Calculated properties

the (110) tetragonal Ba2SeTe surface (P4/mmm, tetragonal) (d_slab = 13.5 Å) was studied in PET-OMat-S (machine-learned potential), where its specific surface energy equals 0.24 J m⁻².
the (100) orthorhombic Pb4Se3Te surface (Imm2, orthorhombic) (d_slab = 12.4 Å) was studied in HSE06 hybrid DFT (remark: doubtful: it includes the strain energy of another functional's geometry), where its specific surface energy equals 0.13 J m⁻².
the (11-20) trigonal RbTlZn2Sb2 surface (P-3m1, trigonal) (d_slab = 9.0 Å) was studied in MS-B86bl (remark: doubtful: it includes the strain energy of another functional's geometry), where its specific surface energy equals 0.31 J m⁻².
the (100) tetragonal BaScSn surface (P4/nmm, tetragonal) (d_slab = 12.4 Å) was studied in HSE06 hybrid DFT (remark: doubtful: it includes the strain energy of another functional's geometry), where its specific surface energy equals 0.78 J m⁻².
Within PET-OMat-S (machine-learned potential), the (10-10) trigonal Cu4Zn3Al2 surface (P-3m1, trigonal) (d_slab = 7.2 Å) (remark: doubtful: the cells may differ in a second way, such as a distortion that only some of them made, so their differences needn't come from the stated change) is found to have a specific surface energy of 0.95 J m⁻².
the (110) tetragonal Al2PSb surface (I-42d, tetragonal) (d_slab = 10.3 Å) was studied in r2SCAN meta-GGA, where its specific surface energy equals 0.80 J m⁻².
the (311) CaF2-type platinum dialuminide surface (d_slab = 14.2 Å) was studied in r2SCAN meta-GGA, where its specific surface energy equals 1.84 J m⁻².
Within MACE-MPA-0 (machine-learned potential), a (100)-oriented surface of baryte (barium sulphate) (d_slab = 4.4 Å) is found to have a specific surface energy of 0.40 J m⁻².
Within HSE12, a (001)-oriented surface of cubic PbS2 (lead disulfide) (Pa-3, cubic) (d_slab = 10.3 Å) (remark: doubtful: it includes the strain energy of another functional's geometry) is found to have a specific surface energy of 0.16 J m⁻².
the (110) tetragonal TiRu2Al surface (P4/mmm, tetragonal) (d_slab = 4.3 Å) was studied in DFT-LDA (remark: doubtful: it includes the strain energy of another functional's geometry), where its specific surface energy equals 2.75 J m⁻².
the (001) orthorhombic Zr3CoGe2 surface (Pnma, orthorhombic) (d_slab = 15.6 Å) was studied in r2SCAN meta-GGA, where its specific surface energy equals 1.84 J m⁻².
the (110) monoclinic Ba3Ag4Sn2 surface (C2/m, monoclinic) (d_slab = 8.9 Å) was studied in MS-PBEl (remark: doubtful: it includes the strain energy of another functional's geometry), where its specific surface energy equals 0.67 J m⁻².